{"compound": "amorphous In-Ga oxide (In:Ga = 1:2)", "system": "O atom (bonded to 1 In and 2 Ga at 1.86 to 2.10 Å), defect-free, quenched sample 7", "method": "LAK on r2SCAN geometries", "remark": "such values missed their lab check; a learned potential made the glass", "C_Q(¹⁷O) [MHz]": 4.35}
{"compound": "amorphous gallium zinc oxide with an atomic Ga:Zn ratio of 5:1", "system": "O atom (bonded to 3 Ga and 1 Zn; 3.04 Å from the defect) at an O vacancy holding one H (charge -1; as H on metal; the missing O was bonded to 3 Ga and 1 Zn; nearest metals Ga at 1.6 Å, Ga at 1.7 Å, Ga at 2.3 Å, Zn at 2.6 Å and Ga at 3.4 Å)", "method": "r²SCAN", "remark": "such values missed their lab check; a learned potential made the glass; metals trap two of the electrons", "C_Q(¹⁷O) [MHz]": 2.57, "EFG asymmetry parameter η": 0.06}
{"compound": "amorphous Ga-Zn oxide (Ga:Zn = 2:1)", "system": "O atom (bonded to 2 Ga and 1 Zn; to 2 Ga and 2 Zn without the defect; 3.05 Å from the defect) at an O vacancy (charge 0; the missing O was bonded to 2 Ga and 2 Zn; nearest metals Ga at 1.6 Å, Ga at 1.8 Å, Zn at 2.5 Å, Zn at 2.6 Å and Zn at 2.8 Å)", "method": "r²SCAN", "remark": "such values missed their lab check; a learned potential made the glass", "C_Q(¹⁷O) [MHz]": 2.56, "EFG asymmetry parameter η": 0.64}
{"compound": "amorphous In-Ga-Zn-O (In:Ga:Zn = 3:2:1)", "system": "O atom (bonded to 1 In, 1 Ga and 1 Zn at 1.81 to 2.13 Å), quenched, defect-free, sample ID 7", "method": "r2SCAN with semicore states", "remark": "such values missed their lab check; a learned potential made the glass", "C_Q(¹⁷O) [MHz]": 4.86}